DFT results

At the PW6B95-D3(BJ)//ωB97X-D3(BJ) level, the reactant complex for gas-phase abstraction from IrH(CO)4 by NH2 to give Ir(CO)4 and NH3 (doublet) (remark: not checked against measurements; strong spin-orbit coupling is left out) shows an enthalpy at 298 K relative to the separated reactants of -7.9 kJ/mol.

According to PBE0-D3(BJ)//ωB97X-D3(BJ), an intermediate of the gas-phase ligand exchange Nb(N(CH3)2)5 + Al(CH3)3 → Nb(N(CH3)2)4(CH3) + Al(N(CH3)2)(CH3)2 (singlet, with both the old and the new bonds, off the path) (remark: not checked against measurements) has an enthalpy at 298 K relative to the separated reactants of -72.3 kJ/mol.

According to r²SCAN-D4//ωB97X-D3(BJ), the pre-reaction complex of the gas-phase protolysis PtF6 + CH3CH2OH → Pt(CH3CH2O)F5 + HF (triplet) (remark: not checked against measurements; strong spin-orbit coupling is left out) has an enthalpy at 298 K relative to the separated reactants of -115.4 kJ/mol.

At the r²SCAN-D4//ωB97X-D3(BJ) level, an intermediate of the gas-phase insertion RhCl3 + GeH2 → Rh(GeH2Cl)Cl2 (singlet, with both the old and the new bonds) (remark: not checked against measurements; a ground state's spin is unsure) shows an enthalpy at 298 K relative to the separated reactants of -324.5 kJ/mol.

According to ωB97M-V//ωB97X-D3(BJ), the product complex of the vapor-phase ligand redistribution Ta(CH3)3I2 + Al(CH3)3 → Ta(CH3)4I + Al(CH3)2I (singlet) (remark: not checked against measurements) has an enthalpy at 298 K relative to the separated reactants of -69.9 kJ/mol.

According to PBE0-D3(BJ)//ωB97X-D3(BJ), the reactant complex of the gas-phase reaction MoCl5 + SiH3OH → Mo(OSiH3)Cl4 + HCl (doublet; second reactant: a molecular model of a lone silanol, in its smallest model; surface modeled: silica) (remark: not checked against measurements) has an enthalpy at 298 K relative to the separated reactants of -53.2 kJ/mol.

According to PBE0-D3(BJ)//ωB97X-D3(BJ), the reactant complex of the gas-phase abstraction Sc(Me-amd)Cp2 + OH → Sc(CH3NC(CH2)NCH3)Cp2 + H2O (doublet; Me-amd: N,N'-dimethylacetamidinate) (remark: not checked against measurements) has an enthalpy at 298 K relative to the separated reactants of -30.1 kJ/mol.

According to ωB97M-V//ωB97X-D3(BJ), the pre-reactive complex of MoO2Br2 and HCOOH in their gas-phase addition to form MoO(HCOO)(OH)Br2 (singlet) (remark: not checked against measurements) has an enthalpy at 298 K relative to the separated reactants of -45.6 kJ/mol.

According to r²SCAN-D4//ωB97X-D3(BJ), an intermediate of the gas-phase ligand exchange Pt(acac)2 + Al(CH3)2Cl → Pt(acac)Cl + Al(acac)(CH3)2 (singlet, with both the old and the new bonds; acac: acetylacetonate) (remark: not checked against measurements) has an enthalpy at 298 K relative to the separated reactants of -80.5 kJ/mol.

At the PBE0-D3(BJ)//ωB97X-D3(BJ) level, the reactant complex of the gas-phase protolysis Pt(CH3)2CpCl + HCl → Pt(CH3)CpCl2 + CH4 (singlet) (remark: not checked against measurements) shows an enthalpy at 298 K relative to the separated reactants of -35.8 kJ/mol.

At the ωB97M-V//ωB97X-D3(BJ) level, an intermediate in the homogeneous gas-phase conversion of Pt(CH3O)F5 and CH3OH into Pt(CH3O)2F4 and HF via protolysis (triplet, whose only reacting bonds are the old Pt-F and the new H-F) (remark: not checked against measurements; a species has a lower, rearranged form; strong spin-orbit coupling is left out) shows an enthalpy at 298 K relative to the separated reactants of -43.1 kJ/mol.

According to PBE0-D3(BJ)//ωB97X-D3(BJ), the pre-reaction complex of the gas-phase protolysis TaF5 + CH3CH2OH → Ta(CH3CH2O)F4 + HF (singlet) (remark: not checked against measurements) has an enthalpy at 298 K relative to the separated reactants of -103.3 kJ/mol.

According to PBE0-D3(BJ)//ωB97X-D3(BJ), the reactant complex of the gas-phase abstraction Ir(Me-amd)(CO)2 + OH → Ir(CH3NC(CH3)NCH2)(CO)2 + H2O (doublet; Me-amd: N,N'-dimethylacetamidinate) (remark: not checked against measurements) has an enthalpy at 298 K relative to the separated reactants of -116.2 kJ/mol.

At the PBE0-D3(BJ)//ωB97X-D3(BJ) level, the product complex of the gas-phase ligand exchange WH3Br2 + SiH4 → WH4Br + SiH3Br (doublet) (remark: not checked against measurements; strong spin-orbit coupling is left out) shows an enthalpy at 298 K relative to the separated reactants of -30.0 kJ/mol.

At the r²SCAN-D4//ωB97X-D3(BJ) level, the pre-reaction complex of the gas-phase protolysis InCl3 + CH3SH → In(CH3S)Cl2 + HCl (singlet) (remark: not checked against measurements) shows an enthalpy at 298 K relative to the separated reactants of -90.9 kJ/mol.

According to PBE0-D3(BJ)//ωB97X-D3(BJ), an intermediate of the gas-phase reaction Hf(MeCp)2(CH3)2 + HOSiH2OSiH2OH → Hf(OSiH2OSiH2OH)(MeCp)2(CH3) + CH4 (singlet, whose only reacting bonds are the old H-O and the new H-C; path: direct proton transfer from the second OH; second reactant: a molecular model of a pair of neighbouring silanols; surface modeled: silica) (remark: not checked against measurements) has an enthalpy at 298 K relative to the separated reactants of -206.1 kJ/mol.